When VGa2O4 [Imma] is calculated with r2SCAN+U, the formation enthalpy is -2.2 eV/atom. When WO9S2 [P21/c] is calculated with r2SCAN+rVV10, the formation enthalpy is -1.6 eV/atom. We ran r2SCAN+rVV10 on brownmillerite In2Sr2O5 [Ima2] and found that its formation enthalpy is -2.4 eV/atom. We ran r2SCAN+rVV10 on SrIBr [Pnma] and found that its formation enthalpy is -2.2 eV/atom. We ran r2SCAN on GaCa3N3 [P21/c] and found that its formation enthalpy is -0.9 eV/atom. When SnHf2 [I4/mcm] is calculated with r2SCAN, the formation enthalpy is -0.3 eV/atom. When AlGaN2 [P3m1] is calculated with r2SCAN, the formation enthalpy is -1.1 eV/atom. When Zn15SnGe16As8P24 [P1] is calculated with r2SCANh, the formation enthalpy is -0.2 eV/atom. We ran r2SCAN on NbCaN2 [R-3m] and found that its formation enthalpy is -1.4 eV/atom. When Pt24Ca7LiO48 [Cmmm] is calculated with r2SCAN, the formation enthalpy is -1.2 eV/atom. We ran r2SCAN on TiSb [Fm-3m] and found that its formation enthalpy is -0.4 eV/atom. As measured, TiSb (P63/mmc) has a formation enthalpy of -140.6 kJ/mol (combustion calorimetry). We ran r2SCAN+rVV10 on KSr2TaO5 [Immm] and found that its formation enthalpy is -3.0 eV/atom. When Be8PtGe7As16 [I-4] is calculated with r2SCAN, the formation enthalpy is -0.2 eV/atom. When KNa2P3O9 [P-1] is calculated with r2SCAN, the formation enthalpy is -2.4 eV/atom. We ran r2SCAN on Ga2AuGd [Cmcm] and found that its formation enthalpy is -0.7 eV/atom. When Y27LiB53 [P-6m2] is calculated with PBEsol, the formation enthalpy is -0.6 eV/atom.